Computed values

* α-oxygen, -1.5% biaxial strain in the (100) plane: DFT (LDA) net spin moment 1.00 Bohr magnetons per atom
* Ta2ReS4Se2 (P3m1): r²SCAN+D3(BJ) (remark: doubtful: the run may have ended in a false, metastable or unconverged electronic or spin state) net spin moment 0.06 Bohr magnetons per atom